DFT results

[r2SCAN+SOC] orthorhombic ordered HfTa₀.₅Nb₀.₅Ge (Immm, no. 71) (remark: doubtful: it includes the strain energy of another functional's geometry): enthalpy of formation = -0.66 eV/atom
[vdW-DF3-opt1] hexagonal RhNiP (P6̄2m, no. 189): density of electronic states g(E) within roughly 0.2 eV on either side of the Fermi level = 0.469 states/eV per atom
[r2SCAN] WMo4S4Se6 (Cm): m_h* (harmonic average over directions) = 0.836 m_0
[PBEsol] hexagonal YSc₂Al₆ (P6/mmm, no. 191), (101̄0) surface plane, film 20.1 angstroms in thickness: density of electronic states g(E) within roughly 0.2 eV on either side of the Fermi level = 0.472 states/eV per atom
[HSE06] NbAu2 (P6/mmm), Mn substituting for Au, 1 in 18 (remark: doubtful): ΔE_sub = 0.11 eV
[PBEsol] RhB (P63/mmc), (10-10) surface, 8.7 Å film: density of electronic states g(E) within roughly 0.2 eV on either side of the Fermi level = 0.239 states/eV per atom
[r2SCAN+SOC] tetragonal HfPd₉Sn₂ (P4/mmm, no. 123), neutral vacant Pd site (Va_Pd) (site 3 of 4), 24-atom supercell, elemental reference states (remark: doubtful: it includes the strain energy of another functional's geometry): formation enthalpy = 1.38 eV
[LDA] rhombohedral Ca₄Ag₃Bi (R3̄m, no. 166): density of electronic states g(E) within roughly 0.4 eV on either side of the Fermi level = 0.521 states/eV per atom
[HISS] monoclinic InMnF₃ (C2/m, no. 12), (100) surface plane, film 10.8 angstroms in thickness (remark: not the ground state): net magnetization = 1.00 μB/atom
[r2SCAN+rVV10] tetragonal Ir₃Si (I4/mcm, no. 140), Pb-on-Si substitution (Pb_Si), 1 out of 8: ΔE_sub = 4.17 eV
[GW (G0W0@HSE06)] monoclinic Mg₂HgZn₃S₆ (Cm, no. 8), Sb-on-Zn substitution (Sb_Zn) (site 3 of 3), 1 out of 9 (remark: doubtful): computed max. energy gap near E_F = 1.549 eV
[SG4] Ru2NiB2 (P4/mbm), neutral Ru vacancy, 40-atom cell: density of electronic states g(E) within roughly 0.4 eV on either side of the Fermi level = 0.637 states/eV per atom
[HSE06] hexagonal Zr₄AlC₂Sb (P6̄m2, no. 187), neutral vacant C site (Va_C), simulation box of 32 atoms: density of electronic states g(E) within roughly 0.4 eV on either side of the Fermi level = 0.374 states/eV per atom
[HSE06] Fr2Sb2As (Fmmm): D_calc = 5.116 g/cc, average nearest-neighbor distance = 3.156 angstrom, lattice constant a = 10.20 angstrom, lattice parameter b = 11.32 angstrom, lattice parameter c = 17.20 angstrom, average distance between Sb and its 2 nearest neighbours = 2.671 angstrom
[PBEsol] orthorhombic Pd₆CuAl₂ (Fmmm, no. 69), (100) surface plane, film 8.0 angstroms in thickness: WF = 4.89 eV
[LDA] In3AlAs4 (Amm2): computed occupied-unoccupied gap = 0.000 eV
[r2SCAN+rVV10] rhombohedral ScBiSb₂Te₆ (R3m, no. 160), Zn-on-Bi substitution (Zn_Bi), 1 out of 4: computed max. energy gap near E_F = 0.660 eV, computed occupied-unoccupied gap = 0.000 eV
[PBEsol] tetragonal AgAl₈ (I4/mmm, no. 139), (101) surface plane, film 10.9 angstroms in thickness: specific surface energy = 1.14 J/m²
[r2SCAN] monoclinic In₆AlAs₂Sb₅ (Cm, no. 8), neutral In-on-Sb antisite (In_Sb) (site 1 of 5), simulation box of 42 atoms: average outward displacement of the defect's nearest neighbors = -0.011 angstrom, maximum change in position of a host atom = 0.082 angstrom
[OFR2] rhombohedral In₃Bi₃Se₈ (R3̄m, no. 166), Pb-on-Bi substitution (Pb_Bi), 1 out of 6: density of electronic states g(E) within roughly 0.4 eV on either side of the Fermi level = 0.206 states/eV per atom
[vdW-DF3-opt1] Cs2TcBr4I2 (I4/mmm), neutral Tc vacancy, 36-atom cell (remark: doubtful: a missing or small moment may come from starting with too little spin, or none): density of electronic states g(E) within roughly 0.4 eV on either side of the Fermi level = 0.809 states/eV per atom
[rVV10] orthorhombic GeF₂ (germanium difluoride) (P2₁2₁2₁, no. 19), Bi-on-Ge substitution (Bi_Ge), 1 out of 8: ΔE_sub = 1.25 eV
[PBEsol] tetragonal MgCu₂GeSe₄ (I4̄2m, no. 121), (100) surface plane, film 14.3 angstroms in thickness: E_vac − E_CBM = 5.05 eV
[optPBE-vdW] monoclinic Cs₂TlH₃F₆ (C2/m, no. 12) (remark: doubtful): m_h* (harmonic average over directions) = 4.357 m_0
[PBEsol] orthorhombic Nb₃Mo₂Ru (Cmmm, no. 65), (010) surface plane, film 13.5 angstroms in thickness: specific surface energy = 2.75 J/m²
[HSE06] tetragonal HfRuPtSi₂ (I4̄m2, no. 119), neutral Pt-on-Ru antisite (Pt_Ru), simulation box of 45 atoms: density of electronic states g(E) within roughly 0.4 eV on either side of the Fermi level = 0.276 states/eV per atom
[r2SCAN+SOC] hexagonal Zr₃PtCu₂Al₃ (P6̄2m, no. 189), (101̄0) surface plane, film 22.7 angstroms in thickness: WF = 3.27 eV
[r2SCAN+D3(BJ)] trigonal ordered Hf₀.₆Zr₀.₄S₁.₂Se₀.₈ (P3m1, no. 156), Sc-on-Zr substitution (Sc_Zr) (next to 6 S), 1 out of 6: ΔE_sub = 0.68 eV
[r2SCAN+SOC] monoclinic Au₃Sn₂Sb₂ (C2/m, no. 12), Ag-on-Au substitution (Ag_Au) (7-fold site), 1 out of 12: density of electronic states g(E) within roughly 0.4 eV on either side of the Fermi level = 0.402 states/eV per atom
[HSE06] orthorhombic Mn₆Co₅Ga (Cmmm, no. 65), (010) surface plane, film 6.0 angstroms in thickness (remark: doubtful: it includes the strain energy of another functional's geometry): specific surface energy = 1.74 J/m²
[PBEsol] In₂Ga₄Te₅Se, neutral Ga-on-In antisite (Ga_In) (next to 1 Ga, 2 Se and 1 Te) in a sheet, simulation box of 36 atoms (remark: doubtful): E_vac − E_CBM = 3.66 eV
[WC] monoclinic RbBS₃ (P2₁/c, no. 14), (001) surface plane, film 8.4 angstroms in thickness (remark: doubtful: it includes the strain energy of another functional's geometry): specific surface energy = 0.36 J/m²